HSE06 run on tetragonal Ta6VFe(1 0 0) slab (No. 139), 11.2 Å film (remark: doubtful: it includes the strain energy of another functional's geometry) finished: surface formation energy = 2.8 J m-2
BLYP run on PdHg (P213), (110) surface, 11.0 Å film (remark: doubtful: it includes the strain energy of another functional's geometry) finished: surface formation energy = 0.6 J m-2
r2SCAN run on trigonal Ir2Rh(0001) slab (No. 164), 19.8 Å film finished: surface formation energy = 2.5 J m-2
r²SCAN+D3(BJ)-ATM run on tetragonal ZrSnO4(1 0 0) slab (No. 119), 5.9 Å film finished: surface formation energy = 1.2 J m-2
PET-MAD-S 1.6 (machine-learned potential) run on tetragonal Cd5SSe4(1 0 0) slab (No. 119), 6.4 Å film finished: surface formation energy = 0.4 J m-2
HSE06 run on Zr2MoB6 (P6/mmm), (10-10) surface, 13.9 Å film (remark: doubtful: it includes the strain energy of another functional's geometry) finished: surface formation energy = 2.9 J m-2
r2SCAN run on hexagonal BaSrO2(11-20) slab (No. 187), 3.6 Å film finished: surface formation energy = 0.5 J m-2
r2SCAN run on tetragonal CrNiN2(1 1 0) slab (No. 122), 6.1 Å film (remark: doubtful: it includes the strain energy of another functional's geometry) finished: surface formation energy = 1.9 J m-2
mBEEF run on tetragonal HfTiTaPd(1 1 0) slab (No. 99), 11.4 Å film (remark: doubtful: it includes the strain energy of another functional's geometry) finished: surface formation energy = 2.0 J m-2
PBEsol run on cubic VMn2Co(1 1 0) slab (No. 225), 6.0 Å film (remark: doubtful) finished: surface formation energy = 2.9 J m-2
HSE06 run on tetragonal Mg3Sc4Ru(1 1 0) slab (No. 123), 4.5 Å film (remark: doubtful: it includes the strain energy of another functional's geometry) finished: surface formation energy = 1.2 J m-2
r2SCAN run on cubic ZrAg2In(1 1 0) slab (No. 225), 7.1 Å film finished: surface formation energy = 1.3 J m-2
N12 run on NbVO5 (P21/m), (010) surface, 3.7 Å film (remark: doubtful: it includes the strain energy of another functional's geometry) finished: surface formation energy = 0.5 J m-2
rSCAN run on tetragonal FeGaAl(1 1 0) slab (No. 107), 10.7 Å film (remark: doubtful: it includes the strain energy of another functional's geometry) finished: surface formation energy = 1.2 J m-2
HSE06 run on orthorhombic Rb2PtTe2(1 0 0) slab (No. 71), 4.0 Å film (remark: doubtful: it includes the strain energy of another functional's geometry) finished: surface formation energy = 0.5 J m-2
PBEsol run on monoclinic BaRu2O8(1 1 0) slab (No. 12), 9.4 Å film finished: surface formation energy = 0.0 J m-2